Simulation summary

1. tetragonal GaV<sub>2</sub>O<sub>6</sub> (P4<sub>2</sub>nm, tetragonal): r2SCAN+U number of 2p electrons per oxygen atom in filled states 4.8, centre of gravity of the occupied O 2p states with respect to the top of the valence band -3.41 eV